Calculated properties

Crystal	Space group	Theory	Bulk elastic modulus [GPa]
monoclinic Cd2Si2P3As	C2, no. 5	GGA-PBEsol	79
Cu2CdSiSSe3	Cm	GGA-PBEsol	73